{"formula": "orthorhombic zirconium disilicide (001)/tetragonal CdZnTe2(100) [zincblende (110)]", "xc": "r²SCAN+rVV10", "shortest distance across the interface [Å]": 2.53, "interfacial dipole energy [eV]": 0.14}
{"formula": "orthorhombic FeAl3Si2(100)/cubic Pd13Te3(100)", "xc": "r²SCAN+rVV10", "W_sep [J m⁻²]": 3.61, "shortest distance across the interface [Å]": 2.30, "contact potential difference [eV]": -0.18}
{"formula": "MgZnO (Mg fraction 0.0625)/MgZnO (Mg fraction 0.1875), pseudomorphic on ZnO(0001)", "xc": "HSE06 with spin–orbit coupling", "band offset CBM(Mg0.1875Zn0.8125O) − CBM(Mg0.0625Zn0.9375O) [eV]": 0.160, "calculated bandgap of Mg0.0625Zn0.9375O [eV]": 2.606, "calculated bandgap of Mg0.1875Zn0.8125O [eV]": 2.857}
{"formula": "crystalline ruthenium on top of amorphous zirconia, with 4.5 interfacial O atoms per nm²", "xc": "r²SCAN", "remark": "a learned potential made the glass", "vacuum work function of the separated metal slab [eV]": 5.760, "work of separation W_sep without relaxation [J m⁻²]": 1.864}